DFT results

We ran rev-vdW-DF2//r²SCAN+rVV10 on the reaction C12H28NSi* → CH3* + C11H25NSi* at a full inhibitor layer of (dimethylamino)dimethyl(octyl)silane (bound by SiMe2(nOct)(NMe2) → SiC12H28N* + ½ H2; 1.1 per nm²) on bare TiN(100) (1.78 nm² cell) (remark: r2SCAN+rVV10 missed its lab check on layers' densities and losses; the products may lie far above their lowest places) and found that its reaction energy (to the adsorbed products) is 1.92 eV.
We ran HSE06-D3(BJ)//r²SCAN+rVV10 on the reaction N-H* + RuCp2 → N-Ru(C5H5)* + CpH (RuCp2 = bis(cyclopentadienyl)ruthenium) on NH2-covered SiO2(101) in the α-cristobalite phase with an areal density of 4.9 NH2/nm² (1.63 nm² surface unit cell) (remark: not checked against measurements; the slab has a lower form; the surface is metastable, as it has a lower form) and found that its reaction energy (from the separated reactants to the adsorbed products) is 1.19 eV, its reaction energy (from the separated reactants to the separated products) is 2.27 eV and its desorption energy of the gaseous product is 1.08 eV.